Computed values

1. pristine (-111) facet of m-HfO2, reacted H2Se (split into HSe (on Hf) and H (on O)), coverage 0.76 × 10¹⁴ cm⁻²: r2SCAN on r2SCAN+rVV10 geometries (remark: other products may be lower) vacuum level with the adsorbate relative to that of the adsorbate-free surface -0.03 eV